Computed values

Task: estimate the DFT-r2SCAN result for Rb3RuO5 (space group #152).
Answer: 4p orbital population per Rb atom (occupied states) 5.9, occupied Rb 4p band center relative to the valence band maximum -10.36 eV, 4d orbital population per Ru atom (occupied states) 5.3, occupied Ru 4d band center relative to the valence band maximum -5.99 eV, 2p orbital population per O atom (occupied states) 4.9 and occupied O 2p band center relative to the valence band maximum -2.94 eV

Task: estimate the DFT-r2SCAN result for Ti2FeNiIr2In2 (space group #115).
Answer: 5d orbital population per Ir atom (occupied states) 8.1, E_F-referenced center of mass of the occupied Ir 5d partial DOS -3.11 eV, 5s orbital population per In atom (occupied states) 1.2, E_F-referenced center of mass of the occupied In 5s partial DOS -7.08 eV, 5p orbital population per In atom (occupied states) 2.6 and E_F-referenced center of mass of the occupied In 5p partial DOS -3.74 eV

Q: What does DFT-r2SCAN give for SrBeNpN3 (space group P21/m)?
A: The 6d orbital population per Np atom (occupied states) is 1.8, the occupied Np 6d band center relative to the valence band maximum is -3.50 eV, the 5f orbital population per Np atom (occupied states) is 3.8, the occupied Np 5f band center relative to the valence band maximum is -1.24 eV, the 2p orbital population per N atom (occupied states) is 4.0 and the occupied N 2p band center relative to the valence band maximum is -2.87 eV.

Task: estimate the DFT-r2SCAN result for Cs3RuOF5 (space group I4mm).
Answer: 2p orbital population per F atom (occupied states) 5.7 and occupied F 2p band center relative to the valence band maximum -4.74 eV